First-principles data

BaGePd2 in Pmmn, #59; r2SCAN meta-GGA; Pd–Ge nearest-neighbor distance: 2.57 angstrom; Ba–Pd nearest-neighbor distance: 3.24 angstrom
Ca5CdCu2 in I4/mcm, #140; r2SCAN meta-GGA; distance between nearest copper atoms: 2.47 angstrom; Ca–Cu nearest-neighbor distance: 3.05 angstrom; Ca–Cd nearest-neighbor distance: 3.35 angstrom
Ni3Y2Zn in Fmmm, #69; r2SCAN meta-GGA; distance between nearest nickel atoms: 2.31 angstrom; Ni–Zn nearest-neighbor distance: 2.38 angstrom; Y–Ni nearest-neighbor distance: 2.96 angstrom; Y–Zn nearest-neighbor distance: 2.99 angstrom
TaVCo in Amm2; r2SCAN meta-GGA; V–Co nearest-neighbor distance: 2.34 angstrom; distance between nearest vanadium atoms: 2.40 angstrom; Ta–Co nearest-neighbor distance: 2.77 angstrom
Gd2UO6 in Immm; r2SCAN meta-GGA; U–O nearest-neighbor distance: 2.15 angstrom; Gd–O nearest-neighbor distance: 2.36 angstrom
FrK5Cl6 in C2/m; r2SCAN+rVV10; K–Cl nearest-neighbor distance: 3.01 angstrom; Fr–Cl nearest-neighbor distance: 3.39 angstrom
BaCo4O12Sb2 in I4/m, #87; r2SCAN+U; Co–O nearest-neighbor distance: 1.88 angstrom; Sb–O nearest-neighbor distance: 1.94 angstrom; Ba–O nearest-neighbor distance: 2.71 angstrom
IrRh7 in Fm-3m, #225; r2SCAN meta-GGA; Rh–Ir nearest-neighbor distance: 2.69 angstrom; distance between nearest rhodium atoms: 2.69 angstrom
Ir3Sn4Sr2Zn in P-4m2, #115; r2SCAN meta-GGA; Ir–Sn nearest-neighbor distance: 2.64 angstrom; Zn–Sn nearest-neighbor distance: 2.70 angstrom; Sr–Sn nearest-neighbor distance: 3.46 angstrom
C4H2Ag2O4 in P2_1/c, #14; r2SCAN+rVV10; H–C nearest-neighbor distance: 1.09 angstrom; C–O nearest-neighbor distance: 1.26 angstrom; Ag–O nearest-neighbor distance: 2.19 angstrom; Ag–C nearest-neighbor distance: 2.32 angstrom
AlBaGa2Zn in I-4m2, #119; r2SCAN meta-GGA; Ga–Al nearest-neighbor distance: 2.66 angstrom; Zn–Ga nearest-neighbor distance: 2.66 angstrom; Ba–Ga nearest-neighbor distance: 3.42 angstrom
Ba2Ca6Sr in C2/m, #12; r2SCAN meta-GGA; distance between nearest calcium atoms: 3.83 angstrom; Sr–Ca nearest-neighbor distance: 3.98 angstrom; Ba–Ca nearest-neighbor distance: 4.17 angstrom
Th2PCl2 in P-3m1; r2SCAN+rVV10; Th–P nearest-neighbor distance: 2.81 angstrom; Th–Cl nearest-neighbor distance: 2.94 angstrom
Br4CsTl3 in Cmmm, #65; r2SCAN+rVV10; Tl–Br nearest-neighbor distance: 3.28 angstrom; Cs–Br nearest-neighbor distance: 3.48 angstrom
FeP2O7 in Cc; r2SCAN+U; P–O nearest-neighbor distance: 1.50 angstrom; Fe–O nearest-neighbor distance: 1.89 angstrom
C12H16FeN2O8 in P-1, #2; r2SCAN+rVV10; H–O nearest-neighbor distance: 0.98 angstrom; H–C nearest-neighbor distance: 1.08 angstrom; C–O nearest-neighbor distance: 1.26 angstrom; N–C nearest-neighbor distance: 1.34 angstrom; distance between nearest carbon atoms: 1.38 angstrom; Fe–O nearest-neighbor distance: 2.10 angstrom
Hf4CoNi3 in Pmm2; r2SCAN meta-GGA; distance between nearest nickel atoms: 2.60 angstrom; Hf–Co nearest-neighbor distance: 2.64 angstrom; Hf–Ni nearest-neighbor distance: 2.64 angstrom
CInY2 in P6_3/mmc, #194; r2SCAN meta-GGA; Y–C nearest-neighbor distance: 2.49 angstrom; Y–In nearest-neighbor distance: 3.42 angstrom
C32H36N8O2Tl2 in P-1; r2SCAN+rVV10; O–H nearest-neighbor distance: 0.99 angstrom; C–H nearest-neighbor distance: 1.08 angstrom; distance between nearest nitrogen atoms: 1.31 angstrom; C–N nearest-neighbor distance: 1.34 angstrom; distance between nearest carbon atoms: 1.39 angstrom; Tl–C nearest-neighbor distance: 2.13 angstrom
Cu3InSe4 in I-42m, #121; r2SCAN meta-GGA; Cu–Se nearest-neighbor distance: 2.38 angstrom; In–Se nearest-neighbor distance: 2.61 angstrom
CdO6PuRb2 in Fm-3m, #225; r2SCAN meta-GGA; Pu–O nearest-neighbor distance: 1.97 angstrom; Cd–O nearest-neighbor distance: 2.28 angstrom; Rb–O nearest-neighbor distance: 3.01 angstrom
Li3Y3USe8 in R-3m; r2SCAN+rVV10; Li–Se nearest-neighbor distance: 2.83 angstrom; U–Se nearest-neighbor distance: 2.84 angstrom; Y–Se nearest-neighbor distance: 2.85 angstrom
CuInSe3Zr in P2_1/m, #11; r2SCAN meta-GGA; Cu–Se nearest-neighbor distance: 2.43 angstrom; Zr–Se nearest-neighbor distance: 2.63 angstrom; In–Se nearest-neighbor distance: 3.23 angstrom
CuPt-ordered In0.5Ga0.5Sb; r2SCAN+rVV10; Ga–Sb nearest-neighbor distance: 2.64 angstrom; In–Sb nearest-neighbor distance: 2.78 angstrom
CoNi2Rh in I4/mmm, #139; r2SCAN meta-GGA; Co–Rh nearest-neighbor distance: 2.52 angstrom; distance between nearest nickel atoms: 2.52 angstrom
Ca3Mg2Zn9 in Immm, #71; r2SCAN meta-GGA; distance between nearest zinc atoms: 2.56 angstrom; Mg–Zn nearest-neighbor distance: 2.73 angstrom; Ca–Zn nearest-neighbor distance: 3.06 angstrom
PtB in R-3m; r2SCAN meta-GGA; distance between nearest boron atoms: 2.03 angstrom; Pt–B nearest-neighbor distance: 2.12 angstrom
MgSe in Pmmn, #59; r2SCAN+rVV10; Mg–Se nearest-neighbor distance: 2.55 angstrom
Ga2GeTa5 in I4/mcm, #140; r2SCAN meta-GGA; distance between nearest germanium atoms: 2.56 angstrom; distance between nearest tantalum atoms: 2.56 angstrom; Ta–Ga nearest-neighbor distance: 2.70 angstrom
Ag4Ca5Mg in P4/mmm, #123; r2SCAN meta-GGA; Ca–Ag nearest-neighbor distance: 3.17 angstrom; Ca–Mg nearest-neighbor distance: 3.47 angstrom
(NH4)4(UO2)2(C2O4)3(SCN)2·2H2O in P-1, #2; r2SCAN+rVV10; O–H nearest-neighbor distance: 0.97 angstrom; N–H nearest-neighbor distance: 1.02 angstrom; C–N nearest-neighbor distance: 1.18 angstrom; C–O nearest-neighbor distance: 1.23 angstrom; C–S nearest-neighbor distance: 1.60 angstrom; U–O nearest-neighbor distance: 1.78 angstrom
Cl2Cu2FrI in P2_1/m, #11; r2SCAN+rVV10; Cu–Cl nearest-neighbor distance: 2.33 angstrom; Cu–I nearest-neighbor distance: 2.65 angstrom; Fr–Cl nearest-neighbor distance: 3.53 angstrom